KPa(PO4)2 [P-3] by r2SCAN → mean net atomic charge of K from Bader analysis 0.92 e, mean net atomic charge of Pa from Bader analysis 3.15 e, mean net atomic charge of P from Bader analysis 3.86 e, mean net atomic charge of O from Bader analysis -1.47 e
La6YRh4 [P1] by r2SCAN → mean net atomic charge of La from Bader analysis 1.03 e, mean net atomic charge of Y from Bader analysis 1.23 e, mean net atomic charge of Rh from Bader analysis -1.85 e
Sr2CrMoO6 [P2_1/c] by r2SCAN+U → mean net atomic charge of Sr from Bader analysis 1.63 e, mean net atomic charge of Cr from Bader analysis 1.90 e, mean net atomic charge of Mo from Bader analysis 2.62 e, mean net atomic charge of O from Bader analysis -1.30 e
BaPd2Ge2 [I4/mmm] by r2SCAN → mean net atomic charge of Ba from Bader analysis 1.33 e, mean net atomic charge of Pd from Bader analysis -0.56 e, mean net atomic charge of Ge from Bader analysis -0.10 e
PdTeI2 [P-1] by r2SCAN+rVV10 → mean net atomic charge of Pd from Bader analysis -0.03 e, mean net atomic charge of Te from Bader analysis 0.45 e, mean net atomic charge of I from Bader analysis -0.21 e
La3BiTe2 [Cmmm] by r2SCAN+rVV10 → mean net atomic charge of La from Bader analysis 1.52 e, mean net atomic charge of Bi from Bader analysis -1.64 e, mean net atomic charge of Te from Bader analysis -1.46 e
PdCrTeO6 [P4_2nm] by r2SCAN → mean net atomic charge of Pd from Bader analysis 1.39 e, mean net atomic charge of Cr from Bader analysis 1.93 e, mean net atomic charge of Te from Bader analysis 3.38 e, mean net atomic charge of O from Bader analysis -1.12 e
C14H19ClO [P2_1/m] by r2SCAN+rVV10 → mean net atomic charge of C from Bader analysis 0.06 e, mean net atomic charge of H from Bader analysis 0.03 e, mean net atomic charge of O from Bader analysis -1.20 e, mean net atomic charge of Cl from Bader analysis -0.34 e
BaPdAgSn2 [P4/nmm] by r2SCAN → mean net atomic charge of Ba from Bader analysis 1.27 e, mean net atomic charge of Pd from Bader analysis -0.90 e, mean net atomic charge of Ag from Bader analysis -0.43 e, mean net atomic charge of Sn from Bader analysis 0.03 e
Ni15Ti4O24 [P-3m1] by r2SCAN+U → mean net atomic charge of Ni from Bader analysis 1.35 e, mean net atomic charge of Ti from Bader analysis 2.28 e, mean net atomic charge of O from Bader analysis -1.22 e
C16H13Cl2FN2OS [P-1] by r2SCAN+rVV10 → mean net atomic charge of C from Bader analysis 0.17 e, mean net atomic charge of H from Bader analysis 0.07 e, mean net atomic charge of O from Bader analysis -1.23 e, mean net atomic charge of N from Bader analysis -0.80 e, mean net atomic charge of S from Bader analysis 0.23 e, mean net atomic charge of Cl from Bader analysis -0.21 e
Mg2ScPaN4 [P2/m] by r2SCAN → mean net atomic charge of Mg from Bader analysis 1.71 e, mean net atomic charge of Sc from Bader analysis 1.91 e, mean net atomic charge of Pa from Bader analysis 2.45 e, mean net atomic charge of N from Bader analysis -1.94 e
WNi14Zn [P4/mmm] by r2SCAN → mean net atomic charge of W from Bader analysis 0.78 e, mean net atomic charge of Ni from Bader analysis -0.08 e, mean net atomic charge of Zn from Bader analysis 0.39 e
BAsSe4 [I-4] by r2SCAN+rVV10 → mean net atomic charge of B from Bader analysis 0.85 e, mean net atomic charge of As from Bader analysis 0.57 e, mean net atomic charge of Se from Bader analysis -0.35 e
LiCm2IrO6 [P2_1/c] by r2SCAN → mean net atomic charge of Li from Bader analysis 0.90 e, average QTAIM charge on Cm 2.16 e, mean net atomic charge of Ir from Bader analysis 1.90 e, mean net atomic charge of O from Bader analysis -1.19 e
La4NiSn3 [Pmm2] by r2SCAN → mean net atomic charge of La from Bader analysis 1.28 e, mean net atomic charge of Ni from Bader analysis -1.19 e, mean net atomic charge of Sn from Bader analysis -1.31 e
K2CaZnBi2 [Ibam] by r2SCAN+rVV10 → mean net atomic charge of K from Bader analysis 0.75 e, mean net atomic charge of Ca from Bader analysis 1.32 e, mean net atomic charge of Zn from Bader analysis 0.19 e, mean net atomic charge of Bi from Bader analysis -1.50 e
BaAgP [P2_13] by r2SCAN+rVV10 → mean net atomic charge of Ba from Bader analysis 1.29 e, mean net atomic charge of Ag from Bader analysis -0.16 e, mean net atomic charge of P from Bader analysis -1.14 e
Cs2AmNb2O7 [Cmcm] by r2SCAN → mean net atomic charge of Cs from Bader analysis 0.84 e, mean net atomic charge of Am from Bader analysis 1.84 e, mean net atomic charge of Nb from Bader analysis 2.76 e, mean net atomic charge of O from Bader analysis -1.29 e
BaRhZnGa [R3m] by r2SCAN → mean net atomic charge of Ba from Bader analysis 1.19 e, mean net atomic charge of Rh from Bader analysis -1.12 e, mean net atomic charge of Zn from Bader analysis -0.09 e, mean net atomic charge of Ga from Bader analysis 0.02 e
FrCuSb2S4 [C2/c] by r2SCAN+rVV10 → mean net atomic charge of Fr from Bader analysis 0.83 e, mean net atomic charge of Cu from Bader analysis 0.52 e, mean net atomic charge of Sb from Bader analysis 1.15 e, mean net atomic charge of S from Bader analysis -0.91 e
Hf4SiC2Sb [P-6m2] by r2SCAN → mean net atomic charge of Hf from Bader analysis 1.70 e, mean net atomic charge of Si from Bader analysis -1.26 e, mean net atomic charge of C from Bader analysis -2.23 e, mean net atomic charge of Sb from Bader analysis -1.07 e
Sr2ScRh4Sn3 [P-4m2] by r2SCAN → mean net atomic charge of Sr from Bader analysis 1.39 e, mean net atomic charge of Sc from Bader analysis 1.49 e, mean net atomic charge of Rh from Bader analysis -1.12 e, mean net atomic charge of Sn from Bader analysis 0.06 e
Sc2RuSi2 [P4/mbm] by r2SCAN → mean net atomic charge of Sc from Bader analysis 1.54 e, mean net atomic charge of Ru from Bader analysis -1.09 e, mean net atomic charge of Si from Bader analysis -0.99 e